Q: What does r2SCAN give for Co4Pt4Ga (I4/mmm)?
A: The crystal density is 14.91 g cm⁻³, the decomposition energy (negative if stable) is 111 meV per atom, the cohesion energy is 5.11 eV atom⁻¹ and the total DOS at the Fermi energy is 0.57 per eV per atom.

Q: What does r2SCAN give for Ca7Ru2O12 (R32)?
A: The magnetic moment is 0.0 μ_B/atom.